First-principles data

When a neutral N interstitial in BaLaNO (Pca21) (32-atom cell, from the pure elements) is calculated with DFT-PBEsol, the ΔEf is 0.2 eV.